DFT results

vacuum-separated ZrO2 (111) slab containing 6 cation planes and constructed from the non-centrosymmetric orthorhombic structure (space group Pca2_1), c-polarized, +P face with 1 extra OH⁻ and −P face with 1 extra H⁺, doped 2 Al for Zr with 1 O vacancy per 46 Å² cell, dopants at the +P surface by one-shot HSE06 on r2SCAN+rVV10 orbitals and geometries (remark: not checked against measurements; includes a lasting rearrangement of the host; sensitive to the arrangement of H; the k-mesh can miss a band edge) => ionization energy at the positive polar face 7.99 eV, IP on the negative side of the polarization 6.78 eV, electron affinity χ of the positively poled surface 2.75 eV, EA of the negatively polarized surface 1.54 eV, calculated energy band gap (counting any surface states) 5.24 eV
a free-standing (001) film of 6 cation layers cut from monoclinic (P21/c) Hf0.5Zr0.5O2, Hf and Zr in alternate planes, with 3 H2O taken up on each face per 27 Å² cell by one-shot HSE06 on r2SCAN+rVV10 orbitals and geometries (remark: not checked against measurements; some molecules are loosely bound and turn easily; sensitive to the arrangement of H; the k-mesh can miss a band edge) => ionization energy of the surface with the higher vacuum level 7.93 eV, electron affinity (EA) at the higher-vacuum-level face 2.29 eV, lower-vacuum-level-side electron affinity 1.14 eV
isolated slab with 7 metal-atom layers built from bulk P42/nmc HfO2 in the (112) orientation, hkl relative to a 3.6 Å × 3.6 Å × 5.2 Å cell, unpassivated by HSE06 on r2SCAN+rVV10 geometries (remark: this method missed its lab check; the k-mesh can miss a band edge) => ionisation energy from the bulk band edge (mean of both faces) 7.92 eV
a free-standing (211) film of 5 cation layers cut from antipolar orthorhombic (Pbca) ZrO2, indexed on a 10.1 × 5.3 × 5.1 Å cell, with 4 × (O replaced by NH) on each face per 91 Å² cell by one-shot HSE06 on r2SCAN+rVV10 orbitals and geometries (remark: this method missed its lab check; sensitive to the arrangement of H; the k-mesh can miss a band edge) => ionisation energy from the bulk band edge (mean of both faces) 7.29 eV
a free-standing (110) film of 6 cation layers cut from rutile (P42/mnm) TiO2, 2×1 cell, bare, doped with 1 Mg for Ti and 1 O vacancy per 38 Å² cell, dopants in the middle layers by one-shot HSE06 on r2SCAN+rVV10 orbitals and geometries (remark: not checked against measurements; the k-mesh can miss a band edge) => ionization energy of the surface with the higher vacuum level 8.44 eV, surface ionization potential on the side where the vacuum level lies lower 8.09 eV